First-principles data

ReMoO₆ (P4/mmm) (+1.6% equibiaxial strain in (001)) was studied in DFT (PBE), where its density of states within about 0.2 eV of the Fermi level equals 0.165 states/eV per atom, its energy relative to the unstrained cell equals 12.96 meV/atom and its mean in-plane stress, positive in tension equals 9.084 GPa.

Within DFT (PBEsol), B2 AlRh is found to have a density of states within about 0.2 eV of the Fermi level of 0.264 states/eV per atom, a mean Fermi velocity of 5.559 10⁵ m/s, a shear modulus (Hill average) of 100.1 GPa, a Young's modulus (Hill average) of 259.7 GPa, a Poisson's ratio (Hill average) of 0.297 and a longitudinal speed of sound in a polycrystal of 6.493 km/s.

Within DFT (PBE), Li2Br3 (R-3c) is found to have a density of states within about 0.2 eV of the Fermi level of 1.040 states/eV per atom.

Within DFT (PBE), Ni₂AlAs (Pmn2₁) (+1.6% equibiaxial strain in (001)) is found to have a density of states within about 0.2 eV of the Fermi level of 0.320 states/eV per atom, an energy relative to the unstrained cell of 4.038 meV/atom and a mean in-plane stress, positive in tension of 2.916 GPa.